Calculated properties

When V_O with added H near the a-SiO2/a-InGaZnO4 interface (a-InGaZnO4 side of interface 1, d = 3.3 Å) is calculated with HSE (remark: one site in one model; includes a wider rearrangement of the stack; a lower structure may be missing; the passivant doesn't stay bonded at the defect; its depth differs with its charge; not checked against measurements), the H binding energy relative to interstitial H 6.0 Å into a-InGaZnO4, positive if bound, EF at the VBM of a-InGaZnO4 is -0.39 eV, the hydrogen binding energy with respect to interstitial H 6.0 Å into amorphous InGaZnO4 (positive = bound), Fermi level in the middle of the amorphous InGaZnO4 band gap is -0.39 eV and the EB, positive when bound, relative to interstitial H 6.0 Å deep in amorphous InGaZnO4, EF = E_CBM of amorphous InGaZnO4 is -0.39 eV.